DFT results

revTPSS predicts that barium iron niobate in P4/mmm, No. 123 (-1.5% biaxial strain in the (001) plane) (remark: not the ground state) has a DOS near EF (about ±0.2 eV) of 0.234 states/eV per atom, a spin polarisation in the vicinity of the Fermi level of -45.24 % and a highest spin magnetic moment among all atomic sites of 3.383 μB.
LDA predicts that Ag₂Na₃ in P4/mmm, No. 123 (at 2 GPa) has a DOS near EF (about ±0.2 eV) of 0.265 states/eV per atom.
RPBE+SOC predicts that ReMoS₆ in P4/m, No. 83 (at 6 GPa) has a DOS near EF (about ±0.2 eV) of 0.339 states/eV per atom.
GGA-PBE gives Hf₂CSi in Pmmn, No. 59 a DOS near EF (about ±0.2 eV) of 0.258 states/eV per atom.
GGA-PBEsol predicts that CoRu in P3m1, No. 156 (-1% biaxial strain in the (0001) plane) has a DOS near EF (about ±0.2 eV) of 1.084 states/eV per atom, a spin polarisation in the vicinity of the Fermi level of 0.22 %, a highest spin magnetic moment among all atomic sites of 1.422 μB, a strain energy of 4.605 meV atom⁻¹ and an average in-plane normal stress (+ tensile, − compressive) of -6.293 GPa.
GGA-PBE predicts that Sn₈AgCo in C222, No. 21 has a DOS near EF (about ±0.2 eV) of 0.389 states/eV per atom.
RPBE gives Co₃Hf₃Ge₂Si in P6̄, No. 174 a DOS near EF (about ±0.2 eV) of 0.604 states/eV per atom, a spin polarisation in the vicinity of the Fermi level of 12.36 % and a highest spin magnetic moment among all atomic sites of 0.471 μB.
GGA-PBEsol gives Cr₃WN₄ in P6̄m2, No. 187 (-1.6% biaxial strain in the (11-20) plane) (remark: doubtful) a DOS near EF (about ±0.2 eV) of 0.649 states/eV per atom.